Calculated properties

r2SCAN ΔSCF gives a hafnium–vacancy defect pair (Hf_Si–V_N) in β-N₄Si₃ (charge +3, on the N site with 3 Si at 1.73 Å, atom: Si with 3 N at 1.67 to 1.70 Å, 2.7 Å from the defect) (remark: such values missed their lab check; the frozen core may make Si's shifts 10 to 20% too large) a core-level Si 2p binding-energy shift (relative to the perfect crystal) of 2.18 eV, an initial-state part of the Si 2p shift (relative to the perfect crystal) of 2.46 eV and a final-state (screening) part of the Si 2p shift (relative to the perfect crystal) of -0.28 eV.